Computed values

Within GGA-PBEsol, normal spinel magnesium aluminum oxide is found to have a static permittivity of 8.2. Experiment gives it a static permittivity of 8.4 (spinel, single crystal, 298 K, at 1 MHz).

Within GGA-PBEsol, ScGaN2 [P3m1] is found to have a static permittivity of 12.3.

Within GGA-PBE, rock-salt ZnO [Fm-3m] is found to have a static permittivity of 30.2. Experimentally, ZnO (P63mc) has a static permittivity of 8.8 (298 K).

hafnium germanate [Cmmm, no. 65] was studied in GGA-PBE, where its static permittivity equals 21.9.

Ba2ZrTiO6 [Fm-3m] was studied in GGA-PBE, where its static permittivity equals 266.1.

ScAlN2 [Pmmn] was studied in DFT-LDA (remark: doubtful), where its static permittivity equals 41.0.

Within GGA-PBEsol, Sr3CdF8 [Pm-3m, no. 221] is found to have a static permittivity of 7.8.

SiGeCO2 [C222_1, no. 20] was studied in PBE+D3(BJ), where its static permittivity equals 7.9.

Cu3NbSe3S [R3m, no. 160] was studied in GGA-PBE, where its static permittivity equals 7.4.

gamma-GeSi2N4 was studied in GGA-PBEsol, where its static permittivity equals 12.5.

Lu4S5O [C2] was studied in r²SCAN, where its static permittivity equals 17.6.

Within GGA-PBEsol, zinc silicon nitride [P3m1, no. 156] (remark: doubtful) is found to have a static permittivity of 10.6.